## the reaction W((CH3)3CN)2(N(CH3)2)2(g) → W(s) + 2 CH3C(CH2)CH3(g) + 2 CH3NCH2(g) + 2 H2(g) + N2(g)
RPBE//rev-vdW-DF2 results
remark: this method missed its lab check, putting depositions too far uphill
reaction energy without zero-point or thermal corrections: 2.99 eV
Gibbs free energy of reaction at 200 °C and 1 bar partial pressure of each gas: -2.05 eV
Gibbs free energy of reaction at 300 °C and 1 bar partial pressure of each gas: -2.93 eV
Gibbs free energy of reaction at 400 °C and 1 bar partial pressure of each gas: -3.83 eV

## reaction Co(tmeda)Cl2(g) + 1/2 Si2H6(g) → Co(s) + CH3N(CH3)CHCHN(CH3)CH3(g) + SiCl2(g) + 5/2 H2(g), tmeda: tetramethylethylenediamine
RPBE//rev-vdW-DF2 results
remark: this method missed its lab check, putting depositions too far uphill
reaction energy without zero-point or thermal corrections: 1.24 eV
Gibbs free energy of reaction at 200 °C and 1 bar partial pressure of each gas: -1.09 eV
Gibbs free energy of reaction at 300 °C and 1 bar partial pressure of each gas: -1.49 eV
Gibbs free energy of reaction at 400 °C and 1 bar partial pressure of each gas: -1.90 eV

## reaction Pt(acac)2(g) + 2 BH3(g) → Pt(s) + 2 BH2OC(CH3)(CHC(CH3)(O))(g) + H2(g), acac: acetylacetonate
rev-vdW-DF2 results
remark: this method missed its lab check, putting depositions too far uphill
reaction energy without zero-point or thermal corrections: -5.14 eV
Gibbs free energy of reaction at 200 °C and 1 bar partial pressure of each gas: -4.99 eV
Gibbs free energy of reaction at 300 °C and 1 bar partial pressure of each gas: -4.97 eV
Gibbs free energy of reaction at 400 °C and 1 bar partial pressure of each gas: -4.95 eV

## the reaction Ni(dmap)2(g) + 3 SiH2Cl2(g) → NiSi2(s) + CH3N(CH3)CH2C(CH3)O(g) + CH3CHCH2(g) + CH3NCH2(g) + SiCl2(g) + H2(g) + 4 HCl(g) + H2O(g), dmap: 1-dimethylamino-2-propoxide
optB88-vdW//rev-vdW-DF2 results
remark: this method missed its lab check, putting depositions too far uphill
reaction energy without zero-point or thermal corrections: 5.20 eV
Gibbs free energy of reaction at 200 °C and 1 bar partial pressure of each gas: 0.14 eV
Gibbs free energy of reaction at 300 °C and 1 bar partial pressure of each gas: -0.81 eV
Gibbs free energy of reaction at 400 °C and 1 bar partial pressure of each gas: -1.77 eV

## reaction ScCp2Cl(g) + 1/2 Si2H6(g) → ScSi(s) + 2 CpH(g) + HCl(g)
rev-vdW-DF2 results
remark: this method missed its lab check, putting depositions too far uphill
reaction energy without zero-point or thermal corrections: 2.36 eV
Gibbs free energy of reaction at 200 °C and 1 bar partial pressure of each gas: 1.45 eV
Gibbs free energy of reaction at 300 °C and 1 bar partial pressure of each gas: 1.25 eV
Gibbs free energy of reaction at 400 °C and 1 bar partial pressure of each gas: 1.06 eV

## reaction Cu(acac)2(g) + Zn(C2H5)2(g) → Cu(s) + Zn(g) + Hacac(g) + CH3C(CH2)OH(g) + CH2CO(g) + 2 C2H4(g), Hacac: acetylacetone (enol), acac: acetylacetonate
rev-vdW-DF2 results
remark: this method missed its lab check, putting depositions too far uphill
reaction energy without zero-point or thermal corrections: 2.71 eV
Gibbs free energy of reaction at 200 °C and 1 bar partial pressure of each gas: -0.33 eV
Gibbs free energy of reaction at 300 °C and 1 bar partial pressure of each gas: -0.91 eV
Gibbs free energy of reaction at 400 °C and 1 bar partial pressure of each gas: -1.48 eV

## the reaction Co(iPr-amd)2(g) + 2/3 Si3H8(g) → CoSi2(s) + 2 HiPr-amd(g) + 5/3 H2(g), HiPr-amd: N,N'-diisopropylacetamidine, iPr-amd: N,N'-diisopropylacetamidinate
rev-vdW-DF2 results
remark: this method missed its lab check, putting depositions too far uphill
reaction energy without zero-point or thermal corrections: -3.78 eV
Gibbs free energy of reaction at 200 °C and 1 bar partial pressure of each gas: -4.86 eV
Gibbs free energy of reaction at 300 °C and 1 bar partial pressure of each gas: -5.10 eV
Gibbs free energy of reaction at 400 °C and 1 bar partial pressure of each gas: -5.34 eV

## reaction Ni(CH2CHCH2)Cp(g) + 21 O3(g) → Ni(s) + 8 CO2(g) + 21 O2(g) + 5 H2O(g)
RPBE//rev-vdW-DF2 results
remark: this method missed its lab check, putting depositions too far uphill
reaction energy without zero-point or thermal corrections: -75.14 eV
Gibbs free energy of reaction at 200 °C and 1 bar partial pressure of each gas: -82.89 eV
Gibbs free energy of reaction at 300 °C and 1 bar partial pressure of each gas: -84.60 eV
Gibbs free energy of reaction at 400 °C and 1 bar partial pressure of each gas: -86.26 eV

## reaction Ir(C2H4)2(acac)(g) + 7 NH3(g) → Ir(s) + 7 HCN(g) + 2 CO(g) + 29/2 H2(g), acac: acetylacetonate
optB88-vdW//rev-vdW-DF2 results
remark: this method missed its lab check, putting depositions too far uphill
reaction energy without zero-point or thermal corrections: 16.70 eV
Gibbs free energy of reaction at 200 °C and 1 bar partial pressure of each gas: 3.41 eV
Gibbs free energy of reaction at 300 °C and 1 bar partial pressure of each gas: 1.34 eV
Gibbs free energy of reaction at 400 °C and 1 bar partial pressure of each gas: -0.76 eV

## reaction Zr(CH3O)(MeCp)2(CH3)(g) + Si2H6(g) → ZrSi2(s) + MeCpH(g) + cyclo[C(CH2)CHCHCHCH](g) + 1/2 C2H4(g) + HCHO(g) + 4 H2(g), MeCpH: 1-methylcyclopentadiene
r2SCAN+rVV10//rev-vdW-DF2 results
remark: this method missed its lab check, putting depositions too far uphill
reaction energy without zero-point or thermal corrections: 4.83 eV
Gibbs free energy of reaction at 200 °C and 1 bar partial pressure of each gas: 0.99 eV
Gibbs free energy of reaction at 300 °C and 1 bar partial pressure of each gas: 0.30 eV
Gibbs free energy of reaction at 400 °C and 1 bar partial pressure of each gas: -0.39 eV

## reaction Cu(hfac)(cod)(g) + 3/2 [Al(N(CH3)2)3]2(g) + 7/2 H2(g) → CuAl2(s) + Al(N(CH3)2)2(hfac)(g) + cod(g) + 7 HN(CH3)2(g), cod: 1,5-cyclooctadiene, hfac: hexafluoroacetylacetonate
r2SCAN+rVV10//rev-vdW-DF2 results
remark: this method missed its lab check, putting depositions too far uphill
reaction energy without zero-point or thermal corrections: 2.23 eV
Gibbs free energy of reaction at 200 °C and 1 bar partial pressure of each gas: -0.49 eV
Gibbs free energy of reaction at 300 °C and 1 bar partial pressure of each gas: -1.15 eV
Gibbs free energy of reaction at 400 °C and 1 bar partial pressure of each gas: -1.78 eV

## reaction Ru(tmm)(CO)3(g) + 6 O2(g) → Ru(s) + 5 CO2(g) + 2 CO(g) + 3 H2O(g), tmm: trimethylenemethane
RPBE//rev-vdW-DF2 results
remark: this method missed its lab check, putting depositions too far uphill
reaction energy without zero-point or thermal corrections: -23.60 eV
Gibbs free energy of reaction at 200 °C and 1 bar partial pressure of each gas: -25.38 eV
Gibbs free energy of reaction at 300 °C and 1 bar partial pressure of each gas: -25.76 eV
Gibbs free energy of reaction at 400 °C and 1 bar partial pressure of each gas: -26.14 eV

## the reaction Ta(CH3)3Cl2(g) + (CH3)3CNH2(g) → TaN(s) + 5/4 CH2CCH2(g) + 13/4 CH4(g) + 2 HCl(g)
RPBE//rev-vdW-DF2 results
remark: this method missed its lab check, putting depositions too far uphill
reaction energy without zero-point or thermal corrections: 0.50 eV
Gibbs free energy of reaction at 200 °C and 1 bar partial pressure of each gas: -2.57 eV
Gibbs free energy of reaction at 300 °C and 1 bar partial pressure of each gas: -3.12 eV
Gibbs free energy of reaction at 400 °C and 1 bar partial pressure of each gas: -3.66 eV

## reaction [RhCl(CO)2]2(g) → 2 Rh(s) + 2 C(s) + 2 CO2(g) + Cl2(g)
optB88-vdW//rev-vdW-DF2 results
remark: this method missed its lab check, putting depositions too far uphill
reaction energy without zero-point or thermal corrections: 0.19 eV
Gibbs free energy of reaction at 200 °C and 1 bar partial pressure of each gas: -0.68 eV
Gibbs free energy of reaction at 300 °C and 1 bar partial pressure of each gas: -0.85 eV
Gibbs free energy of reaction at 400 °C and 1 bar partial pressure of each gas: -1.02 eV

## the reaction 7 Al(C2H5)3(g) + ZrF4(g) → ZrAl3(s) + 4 Al(C2H5)2F(g) + 13 C2H4(g) + 13/2 H2(g)
r2SCAN+rVV10//rev-vdW-DF2 results
remark: this method missed its lab check, putting depositions too far uphill
reaction energy without zero-point or thermal corrections: 11.60 eV
Gibbs free energy of reaction at 200 °C and 1 bar partial pressure of each gas: 0.25 eV
Gibbs free energy of reaction at 300 °C and 1 bar partial pressure of each gas: -1.74 eV
Gibbs free energy of reaction at 400 °C and 1 bar partial pressure of each gas: -3.72 eV

## reaction 2 Ni(iPr-dad)2(g) + 3 [Al(CH3)2Cl]2(g) → Ni2Al3(s) + 3/2 AlCl3(g) + 3/2 AlCl(g) + 12 CH3CCH(g) + 8 HCN(g) + 22 H2(g), iPr-dad: 1,4-diisopropyl-1,4-diazabutadiene
r2SCAN+rVV10//rev-vdW-DF2 results
remark: this method missed its lab check, putting depositions too far uphill
reaction energy without zero-point or thermal corrections: 52.91 eV
Gibbs free energy of reaction at 200 °C and 1 bar partial pressure of each gas: 19.50 eV
Gibbs free energy of reaction at 300 °C and 1 bar partial pressure of each gas: 13.77 eV
Gibbs free energy of reaction at 400 °C and 1 bar partial pressure of each gas: 8.03 eV

## reaction TiCpCl3(g) + 3 SiH3Cl(g) → TiSi2(s) + CpH(g) + SiCl2(g) + 2 H2(g) + 4 HCl(g)
r2SCAN+rVV10//rev-vdW-DF2 results
remark: this method missed its lab check, putting depositions too far uphill
reaction energy without zero-point or thermal corrections: 5.61 eV
Gibbs free energy of reaction at 200 °C and 1 bar partial pressure of each gas: 3.12 eV
Gibbs free energy of reaction at 300 °C and 1 bar partial pressure of each gas: 2.64 eV
Gibbs free energy of reaction at 400 °C and 1 bar partial pressure of each gas: 2.15 eV

## the reaction 3 HfCl4(g) + 9/2 (CH3)2NNH2(g) → Hf3N4(s) + 9/2 CH3NCH2(g) + 12 HCl(g) + 1/2 NH3(g)
rev-vdW-DF2 results
remark: this method missed its lab check, putting depositions too far uphill
reaction energy without zero-point or thermal corrections: 6.75 eV
Gibbs free energy of reaction at 200 °C and 1 bar partial pressure of each gas: -0.86 eV
Gibbs free energy of reaction at 300 °C and 1 bar partial pressure of each gas: -2.11 eV
Gibbs free energy of reaction at 400 °C and 1 bar partial pressure of each gas: -3.38 eV

## formation of solid molybdenum from MoCl5(g) and 5/4 SiH4(g) with release of 5/4 SiCl4(g) and 5/2 H2(g)
rev-vdW-DF2 results
remark: this method missed its lab check, putting depositions too far uphill
reaction energy without zero-point or thermal corrections: -3.28 eV
Gibbs free energy of reaction at 200 °C and 1 bar partial pressure of each gas: -3.94 eV
Gibbs free energy of reaction at 300 °C and 1 bar partial pressure of each gas: -4.06 eV
Gibbs free energy of reaction at 400 °C and 1 bar partial pressure of each gas: -4.19 eV

## reaction Ti(N(CH3)2)4(g) + 3/2 SiH3Cl(g) → TiSi(s) + 1/2 SiHCl3(g) + 4 CH3NCH2(g) + 4 H2(g)
rev-vdW-DF2 results
remark: this method missed its lab check, putting depositions too far uphill
reaction energy without zero-point or thermal corrections: 4.79 eV
Gibbs free energy of reaction at 200 °C and 1 bar partial pressure of each gas: 0.29 eV
Gibbs free energy of reaction at 300 °C and 1 bar partial pressure of each gas: -0.49 eV
Gibbs free energy of reaction at 400 °C and 1 bar partial pressure of each gas: -1.28 eV

## reaction 2 MoOCl4(g) + 2/3 Si3H8(g) → MoSi2(s) + MoO2Cl2(g) + 3 Cl2(g) + 8/3 H2(g)
rev-vdW-DF2 results
remark: this method missed its lab check, putting depositions too far uphill
reaction energy without zero-point or thermal corrections: 4.33 eV
Gibbs free energy of reaction at 200 °C and 1 bar partial pressure of each gas: 2.04 eV
Gibbs free energy of reaction at 300 °C and 1 bar partial pressure of each gas: 1.61 eV
Gibbs free energy of reaction at 400 °C and 1 bar partial pressure of each gas: 1.17 eV

## reaction Cu(P(CH3)3)Cp(g) + 2 [AlH(CH3)2]2(g) → CuAl(s) + Al(CH3)2Cp(g) + 2 Al(CH3)3(g) + P(CH3)3(g) + 2 H2(g)
optB88-vdW//rev-vdW-DF2 results
remark: this method missed its lab check, putting depositions too far uphill
reaction energy without zero-point or thermal corrections: 0.38 eV
Gibbs free energy of reaction at 200 °C and 1 bar partial pressure of each gas: -1.75 eV
Gibbs free energy of reaction at 300 °C and 1 bar partial pressure of each gas: -2.15 eV
Gibbs free energy of reaction at 400 °C and 1 bar partial pressure of each gas: -2.55 eV

## the reaction Pt(CH2CHCH2)2(g) → Pt(s) + 7/2 C(s) + 5/2 CH4(g)
r2SCAN+rVV10//rev-vdW-DF2 results
remark: this method missed its lab check, putting depositions too far uphill
reaction energy without zero-point or thermal corrections: -4.31 eV
Gibbs free energy of reaction at 200 °C and 1 bar partial pressure of each gas: -5.14 eV
Gibbs free energy of reaction at 300 °C and 1 bar partial pressure of each gas: -5.29 eV
Gibbs free energy of reaction at 400 °C and 1 bar partial pressure of each gas: -5.44 eV

## reaction Ni(CH2CHCH2)Cp(g) + 3 Al(CH3)3(g) → NiAl(s) + Al(CH3)2Cp(g) + Al(CH2CHCH2)(CH3)2(g) + 5 CH3(g)
r2SCAN+rVV10//rev-vdW-DF2 results
remark: this method missed its lab check, putting depositions too far uphill
reaction energy without zero-point or thermal corrections: 5.87 eV
Gibbs free energy of reaction at 200 °C and 1 bar partial pressure of each gas: 3.60 eV
Gibbs free energy of reaction at 300 °C and 1 bar partial pressure of each gas: 3.21 eV
Gibbs free energy of reaction at 400 °C and 1 bar partial pressure of each gas: 2.81 eV